Simulation summary

Within B2GP-PLYP-D3(BJ)//ωB97X-D3(BJ), the gas-phase ion-pair formation e⁻ + MgCp(tBu) → MgCp⁻ + tBu⁺ + e⁻ (remark: not checked against measurements) is found to have a thermochemical threshold energy at 0 K of 7.86 eV.